Simulation summary

formula & symmetry & functional & result \\
\hline
Y$_{2}$AuGa$_{8}$ & P4/mmm & DFT (r2SCAN) & states at Fermi level with spin-orbit coupling 0.34 per eV per atom \\
YHfPt4Ga2 & P-6m2 & DFT (r2SCAN) & states at Fermi level with spin-orbit coupling 0.43 per eV per atom \\
W2MoTe4Se2 & P3m1 & r2SCAN+rVV10 & states at Fermi level with spin-orbit coupling 0.02 per eV per atom \\
CuAu4Ga & Cmmm & DFT (r2SCAN) & states at Fermi level with spin-orbit coupling 0.29 per eV per atom \\
Sr$_{6}$Rh$_{2}$Sn & Immm & DFT (r2SCAN) & states at Fermi level with spin-orbit coupling 0.32 per eV per atom \\
ZrAu5Zn4 & P4/mmm & DFT (r2SCAN) & states at Fermi level with spin-orbit coupling 0.30 per eV per atom \\
TlAg2RuF8 & P2/m & DFT (r2SCAN) & states at Fermi level with spin-orbit coupling 0.24 per eV per atom \\
NiRuIr$_{3}$ & P2$_{1}$/m & DFT (r2SCAN) & states at Fermi level with spin-orbit coupling 1.24 per eV per atom; cohesive energy with spin-orbit coupling 5.93 eV/atom \\